gaseous AlC4Cl2H10N in the saturated vapor over solid Al2(NHtBu)2Cl4, molecular crystal, space group P21/c, 2 formula units per primitive cell, hypothetical packing copied from the Ga analogue by r²SCAN+rVV10//rev-vdW-DF2 (remark: the same calculation in rev-vdW-DF2 missed its lab check on differences between like compounds; melting and decomposition are ignored; a very soft mode may overstate the entropy and pressure) -> mole fraction (at the temperature where the vapor pressure is 1 Torr) 1.3e-11
gaseous YC14H19O in the saturated vapor over solid Y2(OtBu)2(C5H5)4, hypothetical molecular crystal built by substitution into the Er analogue's structure, P21/c, 2 f.u. per primitive cell by r²SCAN-D4//rev-vdW-DF2 (remark: the same calculation in rev-vdW-DF2 missed its lab check on differences between like compounds; melting and decomposition are ignored; this method overstates metal-organics' vapor pressures, on average over tenfold; a very soft mode may overstate the entropy and pressure) -> mole fraction (at the temperature where the vapor pressure is 1 Torr) 0.66
gaseous TiC17H35NO5 in the saturated vapor over solid Ti2(C8H14NO2)2(OiPr)6 (C8H14NO2 has SMILES COCCN=C(C)C=C(C)[O-]), hypothetical P-1 molecular crystal with the packing of its Zr counterpart, primitive cell with Z = 1 by rev-vdW-DF2 (remark: this method missed its lab check on differences between like compounds; melting and decomposition are ignored; this method overstates metal-organics' vapor pressures, on average over tenfold; a very soft mode may overstate the entropy and pressure; this functional's sublimation energies depend on the pseudopotentials) -> mole fraction (at the temperature where the vapor pressure is 1 Torr) 1
gaseous MgC18H40N2Si2 in the saturated vapor over solid Mg2(C9H20NSi)4 (C9H20NSi has SMILES C[Si](C)(C)[N-]C1CCCCC1), molecular crystal, space group P-1, 1 formula unit per primitive cell by r²SCAN+rVV10//rev-vdW-DF2 (remark: the same calculation in rev-vdW-DF2 missed its lab check on differences between like compounds; melting and decomposition are ignored; a very soft mode may overstate the entropy and pressure) -> mole fraction (at the temperature where the vapor pressure is 1 Torr) 0.98
gaseous Mn2(C4H14NSi2)4 in the saturated vapor over solid Mn2(C4H14NSi2)4 (C4H14NSi2 has SMILES C[SiH](C)[N-][SiH](C)C), molecular crystal, space group P-1, 1 formula unit per primitive cell by r²SCAN+rVV10//rev-vdW-DF2 (remark: the same calculation in rev-vdW-DF2 missed its lab check on differences between like compounds; melting and decomposition are ignored; the crystal's bond lengths may be wrong, to judge by measurements; a very soft mode may overstate the entropy and pressure) -> mole fraction (at the temperature where the vapor pressure is 1 Torr) 0.88
gaseous GaC4Cl2H10N in the saturated vapor over solid Ga2(NHtBu)2Cl4, P21/c phase, molecular solid, 2 formula units in each primitive cell by r²SCAN+rVV10//rev-vdW-DF2 (remark: the same calculation in rev-vdW-DF2 missed its lab check on differences between like compounds; melting and decomposition are ignored; a very soft mode may overstate the entropy and pressure) -> mole fraction (at the temperature where the vapor pressure is 1 Torr) 5e-08
gaseous Ga2(C5H4N)2(Me)4 in the saturated vapor over solid Ga2(C5H4N)2(Me)4 (C5H4N has SMILES [c-]1ccccn1), ordered model of a disordered molecular solid, C2/c symmetry, primitive-cell Z = 4 by r²SCAN-D4//rev-vdW-DF2 (remark: the same calculation in rev-vdW-DF2 missed its lab check on differences between like compounds; melting and decomposition are ignored; this method overstates metal-organics' vapor pressures, on average over tenfold) -> mole fraction (at the temperature where the vapor pressure is 1 Torr) 1